Crystal, Space group, Functional, Result
CrTi6O12, "P-1, #2", r²SCAN+U, elastic constant C44 103 GPa; elastic constant C55 98.8 GPa; elastic constant C66 115 GPa; elastic constant C14 -13.2 GPa; elastic constant C15 5.2 GPa; elastic constant C16 6.4 GPa
KCoPO4·H2O, "Pc, #7", r²SCAN+U, elastic constant C44 14.5 GPa; elastic constant C55 23.1 GPa; elastic constant C66 29.1 GPa; elastic constant C15 -10.1 GPa; elastic constant C25 -0.7 GPa; elastic constant C35 -0.6 GPa
C8H7Co2O6P, "Cc, #9", r²SCAN+rVV10, elastic constant C46 0.2 GPa
InSb3Se6, "P21/m, #11", r²SCAN+rVV10, elastic constant C46 2.4 GPa
C6H10CoN2O8, "C2/c, #15", r²SCAN+U+rVV10, elastic constant C46 3.1 GPa
NaFe(AsO4)F, "C2/c, #15", r²SCAN+U, elastic constant C11 129 GPa; elastic constant C12 56.4 GPa; elastic constant C13 47.4 GPa; elastic constant C22 208 GPa; elastic constant C23 50.4 GPa; elastic constant C33 135 GPa
Sc6Cu5Ag, Cmmm, r²SCAN, elastic constant C44 49.8 GPa; elastic constant C55 49.8 GPa; elastic constant C66 31.4 GPa
C8H7NO4S, "P-1, #2", r²SCAN+rVV10, elastic constant C44 17.1 GPa; elastic constant C55 7.5 GPa; elastic constant C66 5.3 GPa; elastic constant C14 1.5 GPa; elastic constant C15 -4.3 GPa; elastic constant C16 0.2 GPa